DFT results

Ti6AlGe (P-6m2)
functional: DFT (r2SCAN)
reflectance (λ = 450 nm): 53 %
reflectance (λ = 550 nm): 58 %
reflectance (λ = 633 nm): 55 %
reflectance (λ = 650 nm): 54 %

ordered HfIn0.8Al0.2 (P4/mmm)
functional: DFT (r2SCAN)
reflectance (λ = 450 nm): 45 %
reflectance (λ = 550 nm): 48 %
reflectance (λ = 633 nm): 49 %
reflectance (λ = 650 nm): 49 %